CsCd2InBr8 (space group P-1) by r2SCAN+rVV10 → electrons per atom (filled shells, In 5p) 1.5, electrons per atom (filled shells, Br 4p) 5.5, band centre from the valence band top (filled shells, Br 4p) -1.41 eV
Br6 Ge2 Sn1 (space group P-3m1, no. 164) by r2SCAN+rVV10 shifted to the HSE06 gap → refractive index at long wavelengths 2.39, electronic permittivity 5.71, refractive index at 589 nm 2.55, birefringence at long wavelengths 0.075, birefringence at 589 nm 0.088, onset of direct absorption at 1 per μm 3.19 eV